{"formula": "IrAl(001)/KNbO3(001)/IrAl(001) capacitor (P4mm film, Ir-terminated electrodes) under short-circuit boundary conditions", "case": "16 cation planes thick, ending in NbO2 below and KO above, CsCl-type IrAl strained to fit the film, abrupt single-domain model, polarized toward the top interface, reached by spontaneous reversal from the opposite polarity, planes counted from the interface that the polarization points away from", "xc": "r2SCAN+rVV10", "remark": "not checked against measurements; the electrode is strained by up to 6.1%", "N(E_F) in cation plane 13 [per eV per cation]": 0.044, "N(E_F) in cation plane 14 [per eV per cation]": 0.0028, "N(E_F) in cation plane 15 [per eV per cation]": 0.38, "N(E_F) in cation plane 16 [per eV per cation]": 0.15}